DFT results

Compound	Case	Method	net atomic charge of selenium in the Hirshfeld scheme [e]	Hirshfeld charge on the NH2 ligand [e]	Summed Hirshfeld atomic charges of the tert-butylamido ligand [e]
gaseous Se(NH2)(NHtBu)	name: amido(tert-butylamido)selenium	ωB97X-D3(BJ)	0.12	-0.06	-0.07